Calculated properties

At the SevenNet-0 (machine-learned potential) level, Ba3Ca4O7 (Immm) shows a formation energy of -2.66 eV/atom.
According to LDA, Hg2Zn2Se3Te (P-4m2) has a theoretical band gap of 0.00 eV.